Calculated properties

HSE06 hybrid DFT run on N on O's site near the interface of amorphous Al2O3 on amorphous InGaZn4O7, 6.4 Å into the amorphous InGaZn4O7 from interface 1 (remark: one site in one model; the glass itself may hold the carrier; includes a wider rearrangement of the stack; this method missed its lab check) finished: thermodynamic transition level ε(+2/+1) relative to the valence band maximum of amorphous InGaZn4O7 = 1.48 eV, thermodynamic transition level ε(+2/-1) relative to the valence band maximum of amorphous InGaZn4O7 = 1.48 eV, thermodynamic transition level ε(+1/-1) relative to the valence band maximum of amorphous InGaZn4O7 = 1.49 eV
RPBE//rev-vdW-DF2 run on adlayer of tmeda on Al/Co-terminated CoAl(110), 1.6 nm² cell, tmeda: tetramethylethylenediamine (remark: not checked against measurements; at best metastable in rev-vdW-DF2) finished: mean energy of adsorption per adsorbed species at 2.5 nm⁻² (more negative = stronger binding, zero = unbound) = 0.73 eV
r2SCAN+rVV10 run on bare C54-TiSi2(001) slab, reaction MoOF4 → MoF4* + O* (with further changes of bonds), lateral cell area: 1.57 nm² (remark: not checked against measurements; a structure isn't fully relaxed; other bonds change too; the slab has a lower form) finished: reaction energy to the adsorbed products, relative to the separated reactants = -4.90 eV
GGA-PBEsol run on otherwise H-covered Si(001)-2×1, with its top layer of Ge, band of the symmetric B-H stretch of BH2 bonded to two Ge (one mode per cell) at the reacting site after the step B2H6(g) → BH3* + BH3(g) (at the two atoms of one dimer (bare Ge and bare Ge)), lateral cell size 2.4 nm² (remark: the product may have lower forms) finished: harmonic frequency = 2466 cm-1
ωB97M-V//ωB97X-D3(BJ) run on loss of F⁻ from gaseous Si(SiH3)F3⁻ to give Si(SiH3)F2 (remark: not checked against measurements; the ion is at best metastable) finished: fragmentation energy at 0 K = 3.47 eV
LAK ΔSCF on r2SCAN geometries run on amorphous In-Ga-Zn-O (In:Ga:Zn = 10:1:1), O atom (neighbours In at 2.03 Å (which has 6 O), In at 2.04 Å (6 O), In at 2.05 Å (6 O); 3.25 Å from the defect) at interstitial H (charge -1; as H on metal; nearest metals In at 1.8 Å, In at 2.1 Å, Ga at 2.9 Å, In at 3.6 Å and In at 3.7 Å) (remark: not checked against measurements; a learned potential made the glass; usually not the lowest form at this charge; without the cell's charged background, about 0.2 eV higher per unit of positive charge) finished: ΔEB(O 1s) with respect to the pristine-film O average = -0.87 eV
r2SCAN+rVV10 run on Mo(110) with one threefold-site O atom per two top-layer Mo atoms (2×1 periodicity), C atom (bonded to H and 2 C) of intact adsorbed acetylacetone (enol), coverage 0.89 × 10¹⁴ cm⁻² (remark: at best metastable, as a reacted form is lower) finished: bond length d(C-H) = 1.08 Å, C-C bond length (min) = 1.39 Å, largest bonded C–C distance = 1.41 Å, height h above the top non-H atom of the adsorbate-free slab = 2.8 Å
HSE06 ΔSCF run on amorphous Al2O3/amorphous SiO2 heterostructure, Al atom (bonded to 4 O at 1.74 to 1.82 Å; 4.7 Å from the defect's centre; 1.9 Å into the amorphous Al2O3 from the interface) at interstitial H (charge +1; 1.9 Å into the amorphous SiO2 from the interface) in a stack (remark: atoms' shifts narrowly missed their lab check; one small model of the interface; the frozen core made Al's shifts 12% off in test molecules) finished: Al 2p CLS vs. mean BE inside defect-free a-Al2O3 = 0.69 eV
DD-RSH-CAM run on ordered In0.125Al0.875N (Cm, #8), In-site Gd, ordered alloy (remark: a charge may not be stable) finished: highest stable charge q = 2 e
r2SCAN+rVV10 run on substrate-free SnO2 film (tetragonal rutile, P42/mnm) with (110) orientation and 4 layers of cations, +2% in-plane biaxial strain, unpassivated (remark: this method missed its lab check) finished: (d_1,2 − d_bulk)/d_bulk for cation planes numbered from the surface (mean over both sides of the slab) = 1.5 %, (d_2,3 − d_bulk)/d_bulk for cation planes numbered from the surface (mean over both sides of the slab) = -0.2 %
LAK + Boltzmann transport with a constant mean free path run on Rb2Hg7 (P-3m1, #164), r²SCAN geometry (remark: not checked against measurements) finished: [ρ(B) − ρ(0)]/ρ(0) (orbital, B ⊥ J, mean of three axes, Bλ = 100 T nm) = 2.9 %, [ρ(B) − ρ(0)]/ρ(0) (orbital, B ⊥ J, mean of three axes, Bλ = 1000 T nm) = 64 %, longitudinal orbital magnetoresistance Δρ/ρ at Bℓ = 100 T nm, averaged over three axes = 1.1 %, longitudinal orbital magnetoresistance Δρ/ρ at Bℓ = 1000 T nm, averaged over three axes = 22 %
HSE06 hybrid DFT run on 4H-SiC, pair made of a Si-site vacancy and C-site O, at the h site of C and the k site of Si, spin moment 1 μB in charge state -1 and 0 μB in charge state -2 (remark: the carrier changes its orbital on the way; such barriers missed their lab check, and real ones can be far lower) finished: classical electron capture barrier at charge -1 from the configuration coordinate diagram = 0.11 eV, Marcus activation energy for electron capture by the defect in charge state -1 = 0.13 eV
r2SCAN+rVV10 run on low-density SiO2 glass, one HCl molecule, single-cell bottleneck in a ring containing 10 silicon and 10 oxygen atoms, center-to-nearest-atom distance 2.72 Å in the pristine glass, closest approach 2.35 Å between H and O, evaluated at the transition state (remark: the glass is a bond-switching model) finished: harmonic vibrational frequency of the guest's highest mode with the glass atoms frozen = 2920 cm-1, guest harm. vib. freq. (2nd highest, glass fixed) = 330 cm-1, guest harm. vib. freq. (3rd highest, glass fixed) = 150 cm-1, 4th largest harmonic wavenumber of the guest species with the host immobilized = 140 cm-1, 5th largest harmonic wavenumber of the guest species with the host immobilized = 90 cm-1
r2SCAN+rVV10 run on a rearranged form of amorphous Si3N4 with NH2 and NH, after adsorbing 0.9 HF per nm², 1.16 nm² cell (remark: a rebuilt layer, which a real surface needn't reach; from a provisional projection; one patch of a glass that a learned potential made) finished: initial-state average ICOHP of the back bonds to Si left unbroken, for surface N that gains 1 added H neighbors = -8.20 eV, average N-Si back-bond ICOHP after surface modification (unbroken bonds, surface N with 1 added H) = -8.57 eV
r2SCAN with semicore states run on amorphous In-Ga-Zn oxide (In:Ga:Zn = 1:3:6), O atom (bonded to 1 Ga and 2 Zn at 1.83 to 1.97 Å), defect-free, quenched sample 4 (remark: such values missed their lab check; a learned potential made the glass) finished: ¹⁷O NMR quadrupolar coupling parameter C_Q = 6.33 MHz
ωB97M-V//r2SCAN+rVV10 run on hydroxylated ZrO2(-111) in the monoclinic phase, with 4.5 bridging OH/nm², reaction O-[C3H9Si]* + HfCl4 → O-HfCl3* + [C3H9Si]Cl at a full inhibitor layer of (dimethylamino)trimethylsilane (bound by SiMe3(NMe2) + H* → SiC3H9* + C2H7N; 3.0 per nm²), lateral cell area: 1.33 nm² (remark: not checked against measurements) finished: reaction energy to the adsorbed products, relative to the separated reactants = -0.88 eV, reaction energy from the separated reactants to the separated products = -0.97 eV
RPBE on r2SCAN geometries run on substitutional Ru on the Ta site in amorphous Ta4N, site-averaged (remark: not checked against measurements; a learned potential made the glass; some hops differ from the host atom's; sites were chosen for an easy hop of the host's atom) finished: solute–vacancy binding energy for an adjacent Ta vacancy (positive = attraction) = -0.23 eV, ΔQ relative to Ta self-diffusion (ΔEm − Eb, vacancy mechanism, Eb > 0 for attraction) = 0.74 eV
r2SCAN+rVV10 run on a-Al3O3N, reaction Al-O + H2O → Al-OH + H-O of one molecule with one Al-O bond, one 1.74 Å bond picked for low TS energy and forming Al–O–Al angles of 117° and 126°, with 3 O and 1 N on the attacked Al and 3 Al on the leaving O (remark: a learned potential made the glass; other bonds change too) finished: ΔZPE of the pre-reaction complex (vs. free molecule + bare glass) = 0.12 eV
GGA-PBEsol run on wurtzite AlN with Er on 8.33% of the cation sites, stress-free, one quasi-random Al44Er4N48 cell, single domain (remark: not checked against measurements) finished: piezoelectric modulus e33 = 1.78 C m⁻², piezoelectric modulus e31 = -0.69 C m⁻², piezoelectric modulus e15 = -0.34 C m⁻², effective e31 of a clamped film = -1.36 C m⁻²
harmonic transition-state theory on RPBE//rev-vdW-DF2 run on *PH2 → *PH + *H over Ru(0001) (remark: the saddle is mainly another motion than the bond's breaking) finished: log10 kf(200 °C) in s⁻¹ = 10.0, log10 kf(300 °C) in s⁻¹ = 10.5, log10 kf(400 °C) in s⁻¹ = 10.8, log10 of the reverse rate constant in s⁻¹ at 300 °C, per site at unit coverages = 5.4
r2SCAN meta-GGA run on RuAl (Pm-3m, #221), O at a vacancy trap on the Ru sublattice, oxygen with 2 Al and 3 Ru in its coordination shell finished: O Bader charge = -1.44 e, QTAIM atomic basin volume of O = 10.4 Å³
r2SCAN + Boltzmann transport with a constant relaxation time run on Ni2P (P-62m, #189), r²SCAN geometry (remark: this method missed its lab check on Hall coefficients for a constant mean free path; a component's sign depends on the scattering that is assumed) finished: 295 K ordinary Hall coeff. (low field, B along a, − for electrons, + for holes) = 1.55 ×10⁻¹⁰ m³/C, ordinary weak-field Hall coefficient at 295 K with the field along the c axis (negative for electron-like carriers) = -0.211 ×10⁻¹⁰ m³/C, low-field ordinary Hall constant at 295 K, averaged over field directions (positive if hole-like) = 0.963 ×10⁻¹⁰ m³/C
r2SCAN+rVV10//rev-vdW-DF2 run on CH3C(O)O(a) → CH2C(O)O(a) + H(a) on the Ir(111) surface with a preadsorbed oxygen density of 9.7 atoms/nm², simulation cell of 1.03 nm² in the surface plane (remark: the same calculation in rev-vdW-DF2 missed its lab check on clean surfaces' barriers; the barrier may be too high, as the path starts above the reactants' lowest state; the layer rearranges into a higher form than its reference, and a lower one may exist; the search may have missed a lower arrangement of the layer) finished: transition-state energy relative to that on the clean surface, both referenced to the gas phase = 1.54 eV
HSE06 hybrid DFT run on α-Al2O3 (R-3c, #167), pair made of H at an interstitial site and Al-site Mg, charge +2, spin 1, about C1 symmetry, nucleus: Mg with 6 O at 1.89 to 2.18 Å, part of the defect, 3.32 Å from the atom with the most spin (remark: the isotropic part lacks core polarization) finished: principal value of A(²⁵Mg) with the lowest magnitude = 0.10 MHz, ²⁵Mg HFC principal component Aii (middle in magnitude) = -0.12 MHz, principal value of A(²⁵Mg) with the greatest magnitude = 0.15 MHz
CCSD(T)//ωB97X-D3(BJ) run on dissociative ionization of gaseous NbCl4 into NbCl3 + Cl⁺ + 2 e⁻ by electron impact (remark: not checked against measurements) finished: minimum energy thermochemically required for the reaction at 0 K = 16.99 eV
r2SCAN meta-GGA run on N dangling bond (backed by two Si and one Ga) near the interface of Si3N4 on the polar faces of GaN, 1.3 Å into the amorphous Si3N4 from interface 1, the Ga face, (0001), of GaN against Si3N4, total charge 0, reaction: N-H + H′2 → N-H′ + HH′ (remark: one path at one site in one model; an end point may not be fully relaxed; not checked against measurements) finished: initial state (IS) energy with the noninteracting neutral passivated defect and H2 gas molecule as the reference = 1.20 eV
HSE06 hybrid DFT run on romarchite (SnO), Sn-site Rh, using elemental reference phases for the atomic chemical potentials (remark: an unsure finite-size correction; a hybrid suits this metal reservoir poorly; not checked against measurements) finished: formation energy with the Fermi level at midgap = 1.99 eV, ground-state defect charge for EF − EV = Eg/2 = -1 e, formation energy in the 0 charge state with the Fermi level at the valence band maximum = 2.10 eV, formation energy in the -1 charge state with the Fermi level at the valence band maximum = 2.16 eV
r2SCAN+rVV10 run on polar orthorhombic (Pca21) HfO2 with Ca on 3.12% of the cation sites and compensating vacancies on 1.56% of the O sites, (111) film with εxx = εyy = +2% in the film plane, one quasirandom Hf31CaO63 supercell, monodomain, index 1 for the long axis, index 3 for the polarization direction relative to fluorite (remark: not checked against measurements) finished: piezoelectric modulus e33 = -1.25 C m⁻², piezoelectric modulus e31 = -2.08 C m⁻², piezoelectric modulus e32 = -1.58 C m⁻², piezoelectric modulus e15 = -0.37 C m⁻², piezoelectric modulus e24 = 0.59 C m⁻²
r2SCAN meta-GGA run on heavily silicon-doped β-Ga2O3 (C2/m) with dopants occupying 4.17% of the gallium sites (1.6×10²¹ atoms/cm³), periodic array of neutral dopants, site beside 4 O, at the undoped r2SCAN lattice, site symmetry m (remark: not checked against measurements) finished: change in Fermi level penetration into the conduction band caused by the spin–orbit interaction (undoped host, rigid-band model, matched electron concentration) = 0.000 eV
r2SCAN meta-GGA run on additional In atom in porous low-k organosilicate (SiCOH) containing two CH3 groups for every three Si, Fermi level at the middle of the band gap (remark: not checked against measurements; the glass is a bond-switching model) finished: lowest-energy charge state = 1 e
rev-vdW-DF2//r2SCAN+rVV10 run on amorphous WO3 with an OH density of 4.1 nm⁻², as a model of native W oxide, reaction HfCp2Cl2 → Hf(C5H5)2Cl* + Cl* (HfCp2Cl2 = dichlorobis(cyclopentadienyl)hafnium), lateral cell area: 1.46 nm² (remark: r2SCAN+rVV10 missed its lab check on barriers; a lower path may exist; one patch of a glass that a learned potential made) finished: Ea from the adsorbed state = 0.39 eV, transition-state energy relative to the separated reactants = -0.50 eV
r2SCAN+rVV10 run on gaseous diethoxy(methyl)silane (SiHMe(OEt)2), C atom (bonded to 3 H and Si), in the isolated-molecule limit finished: bond length d(C-H) = 1.09 Å, bond length d(C-Si) = 1.85 Å